When Sc6Ni5Al (Cmmm) is calculated with DFT (r2SCAN), the unscreened plasma energy of free electrons is 4.69 eV, the least unscreened plasma energy over polarisations is 4.38 eV, the lowest plasmon is 13.85 eV, the sunlight absorbed by an opaque piece is 43 %, the daylight through a 10 nm film is 41 % and the width of hyperbolic range is 0.00 eV.

When LaSi₁₀ (#194) is calculated with DFT (r2SCAN), the unscreened plasma energy of free electrons is 5.06 eV, the least unscreened plasma energy over polarisations is 3.94 eV, the lowest plasmon is 16.30 eV, the plasmonic quality −ε1/ε2 at 633 nm is 0.14, the sunlight absorbed by an opaque piece is 31 % and the daylight through a 10 nm film is 10 %.

When Nb5Ru6In (P2/m) is calculated with DFT (r2SCAN), the unscreened plasma energy of free electrons is 3.06 eV, the least unscreened plasma energy over polarisations is 2.48 eV, the lowest plasmon is 23.20 eV, the sunlight absorbed by an opaque piece is 40 %, the daylight through a 10 nm film is 12 % and the width of hyperbolic range is 0.00 eV.

When Rh₅PtZn₆ (#65) is calculated with DFT (r2SCAN), the unscreened plasma energy of free electrons is 6.36 eV, the least unscreened plasma energy over polarisations is 6.20 eV, the lowest plasmon is 19.24 eV, the plasmonic quality −ε1/ε2 at 633 nm is 0.08, the sunlight absorbed by an opaque piece is 36 % and the daylight through a 10 nm film is 29 %.

When CaRh₂GeSi (#129) is calculated with DFT (r2SCAN), the unscreened plasma energy of free electrons is 3.96 eV, the least unscreened plasma energy over polarisations is 2.40 eV, the lowest plasmon is 17.88 eV, the plasmonic quality −ε1/ε2 at 633 nm is 0.73, the sunlight absorbed by an opaque piece is 37 % and the daylight through a 10 nm film is 38 %.

We ran DFT (r2SCAN) on Y₂Rh₆BC (#225) and found that its unscreened plasma energy of free electrons is 3.07 eV, its lowest plasmon is 12.58 eV, its sunlight absorbed by an opaque piece is 47 %, its daylight through a 10 nm film is 16 % and its mean interband ε2 from 800 to 2500 nm is 14.

We ran DFT (r2SCAN) on PdPt₂In₄ (#166) and found that its unscreened plasma energy of free electrons is 6.15 eV, its least unscreened plasma energy over polarisations is 5.41 eV, its lowest plasmon is 10.21 eV, its plasmonic quality −ε1/ε2 at 633 nm is 0.78, its sunlight absorbed by an opaque piece is 29 % and its daylight through a 10 nm film is 35 %.

When MgCoSi₂ (#63) is calculated with DFT (r2SCAN), the unscreened plasma energy of free electrons is 4.71 eV, the least unscreened plasma energy over polarisations is 3.71 eV, the lowest plasmon is 18.85 eV, the sunlight absorbed by an opaque piece is 49 %, the daylight through a 10 nm film is 20 % and the width of hyperbolic range is 0.16 eV.

We ran DFT (r2SCAN) on YScPd₄Zn₂ (#166) and found that its unscreened plasma energy of free electrons is 5.82 eV, its least unscreened plasma energy over polarisations is 4.60 eV, its lowest plasmon is 11.85 eV, its plasmonic quality −ε1/ε2 at 633 nm is 0.41, its sunlight absorbed by an opaque piece is 35 % and its daylight through a 10 nm film is 44 %.

We ran DFT (r2SCAN) on LaRuSn₂ (#11) and found that its unscreened plasma energy of free electrons is 3.01 eV, its least unscreened plasma energy over polarisations is 2.34 eV, its lowest plasmon is 14.03 eV, its sunlight absorbed by an opaque piece is 51 %, its daylight through a 10 nm film is 28 % and its width of hyperbolic range is 0.00 eV.

When PdSc6Se3S2 (C2/m) is calculated with DFT (r2SCAN), the unscreened plasma energy of free electrons is 2.58 eV, the least unscreened plasma energy over polarisations is 1.99 eV, the lowest plasmon is 17.88 eV, the plasmonic quality −ε1/ε2 at 633 nm is 0.52, the sunlight absorbed by an opaque piece is 48 % and the daylight through a 10 nm film is 57 %.

When BaPt2Ga (R-3m) is calculated with DFT (r2SCAN), the unscreened plasma energy of free electrons is 4.90 eV, the least unscreened plasma energy over polarisations is 2.26 eV, the lowest plasmon is 10.49 eV, the plasmonic quality −ε1/ε2 at 633 nm is 0.44, the sunlight absorbed by an opaque piece is 41 % and the daylight through a 10 nm film is 41 %.

We ran r²SCAN+rVV10 on CaHfSb₂ (#166) and found that its unscreened plasma energy of free electrons is 2.59 eV, its least unscreened plasma energy over polarisations is 2.12 eV, its lowest plasmon is 14.90 eV, its sunlight absorbed by an opaque piece is 57 %, its daylight through a 10 nm film is 48 % and its width of hyperbolic range is 0.00 eV.

When YAu₂Si (#62) is calculated with DFT (r2SCAN), the unscreened plasma energy of free electrons is 3.65 eV, the least unscreened plasma energy over polarisations is 3.09 eV, the lowest plasmon is 13.39 eV, the sunlight absorbed by an opaque piece is 47 %, the daylight through a 10 nm film is 21 % and the width of hyperbolic range is 0.00 eV.

When SrMg₁₁Pt (#12) is calculated with DFT (r2SCAN), the unscreened plasma energy of free electrons is 4.72 eV, the least unscreened plasma energy over polarisations is 4.45 eV, the lowest plasmon is 10.69 eV, the plasmonic quality −ε1/ε2 at 633 nm is 1.3, the sunlight absorbed by an opaque piece is 21 % and the daylight through a 10 nm film is 28 %.

We ran DFT (r2SCAN) on Tm₂ReB₆ (#55) and found that its unscreened plasma energy of free electrons is 2.40 eV, its least unscreened plasma energy over polarisations is 1.35 eV, its lowest plasmon is 19.79 eV, its sunlight absorbed by an opaque piece is 56 %, its daylight through a 10 nm film is 32 % and its width of hyperbolic range is 0.00 eV.